Calculated properties

Crystal	Symmetry	Case	Theory	Substitutional energy [eV]
cubic Co7Fe	No. 225	Fe-site Mo, 1 in every 4 substituted	DFT (PBEsol)	0.3
hexagonal Sn3Ti5	No. 193	Ti-site Bi (8-fold site), 1 in every 20 substituted	r2SCAN meta-GGA	3.5